Calculated properties

transition-state theory on optB88-vdW//r2SCAN+rVV10 predicts that the reaction [C4H9O3P]H* + MoF6 → [C4H9O3P]MoF5* + HF at a full inhibitor layer of butylphosphonic acid (bound by BuPO3H2 + OH* → PC4H10O3* + H2O; 5.4 per nm²), less one molecule per cell, on amorphous Al2O3 surface bearing 7.2 OH groups per nm² (1.11 nm² periodic slab, gas held at 10 Pa) (remark: not checked against measurements; from a constrained structure, not a true saddle; one patch of a glass that a learned potential made; the reference layer relaxed to a lower form; the slab has a lower form; with estimated vibrations) has an Arrhenius activation energy at 400 °C, relative to the adsorbed state of 0.56 eV, a log10[k(400 °C)/s⁻¹] for the adsorbed precursor state reacting of 5.7 and a log10 γ (γ = reaction probability per collision) at 400 °C of -4.1.
transition-state theory on HSE06-D3(BJ)//r2SCAN+rVV10 gives the reaction B2H6 → B2H5* + H* (in which further bonds part too, opening one of the surface's Si-O bonds) on dehydrated amorphous SiO2 with 1.4 free OH groups per nm² and strained, exposed Si atoms (1.45 nm² periodic slab, gas held at 10 Pa) (remark: r2SCAN+rVV10 missed its lab check on sticking probabilities; one patch of a glass that a learned potential made; the slab has a lower form) an Arrhenius activation energy at 250 °C, relative to the adsorbed state of 0.58 eV, a log10[k(250 °C)/s⁻¹] for the adsorbed precursor state reacting of 5.6 and a log10 of the forward turnover frequency in s⁻¹ at 250 °C, neglecting the reverse reaction of -0.9.
transition-state theory on optB88-vdW//r2SCAN+rVV10 gives the reaction Ru(EtCp)2 → C14H17Ru* + H* (by C-H scission; Ru(EtCp)2 = bis(ethylcyclopentadienyl)ruthenium) at a full inhibitor layer of butylamine (bound by BuNH2 → C4H10N* + ½ H2; 2.5 per nm²), less one molecule per cell, on pristine Ru(0001) (1.57 nm² periodic slab, gas held at 10 Pa) (remark: not checked against measurements; a higher saddle may lie on the way; an unconfirmed saddle; the inhibitors move aside, over an unknown barrier; with estimated vibrations) an Arrhenius activation energy at 250 °C, relative to the adsorbed state of 0.18 eV, a log10[k(250 °C)/s⁻¹] for the adsorbed precursor state reacting of 11.3, a log10 of the reverse rate constant in s⁻¹ at 250 °C of 0.0 and a log10 γ (γ = reaction probability per collision) at 250 °C of 0.0.
transition-state theory on HSE06-D3(BJ)//r2SCAN+rVV10 predicts that the reaction Ru(tmm)(CO)3 → Ru(tmm)(CO)2* + CO (Ru(tmm)(CO)3 = tricarbonyl(trimethylenemethane)ruthenium) at a full inhibitor layer of 2,2,6,6-tetramethyl-3,5-heptanedione (enol) (bound by Hthd + NH2* → C11H19O2* + NH3; 1.7 per nm²), less one molecule per cell, on amorphous Si3N4 with 4.3 NH2 and 4.3 NH per nm² (1.16 nm² cell, gas at 10 Pa) (remark: not checked against measurements; its edge-sharing tetrahedra may be unusually reactive; one patch of a glass that a learned potential made; the reference layer relaxed to a lower form; the slab has a lower form; with estimated vibrations) has an Arrhenius activation energy at 250 °C, relative to the adsorbed state of 1.81 eV, a log10[k(250 °C)/s⁻¹] for the adsorbed precursor state reacting of -4.0, a log10 of the reverse rate constant in s⁻¹ at 250 °C of 6.6, an Arrhenius activation energy for product desorption into the gas phase at 250 °C of 0.18 eV, a log10 k_des (k_des in s⁻¹) for the gaseous product at 250 °C of 12.5 and a log10 γ (γ = reaction probability per collision) at 250 °C of -15.0.